First-principles data

Task: estimate the r2SCAN+U result for V3Tl5O12 (space group Ia-3d).
Answer: κ_L along a at 300 K (BTE, r2SCAN+U) 1.12 W/mK, κ_lat,b (300 K, BTE, r²SCAN+U) 1.12 W/mK, phonon thermal conductivity in the c direction at 300 K from the BTE with r2SCAN+U force constants 1.12 W/mK, largest principal value of the r2SCAN+U BTE lattice thermal conductivity tensor at 300 K 1.12 W/mK, phonon mean free path at 50% cumulative lattice thermal conductivity at 300 K (BTE, r2SCAN+U) 16.1 nm and average κ_L at 300 K without isotope scattering (r2SCAN+U, phonon BTE) 1.24 W/mK

Task: estimate the HSE result for ScHf2Ir2PtSnBiTe (space group Imm2).
Answer: calculated smallest valence-to-conduction band separation at the same k-point 0.44 eV

Task: estimate the r²SCAN result for Nb4MgSe8 (space group F-43m).
Answer: heat of formation -1.05 eV per atom

Task: estimate the r2SCAN+U result for NiMgO2 (space group P42/mmc).
Answer: density 5.20 g/cm3 and decomposition energy ΔE_d (compound minus competing phases) -3 meV atom⁻¹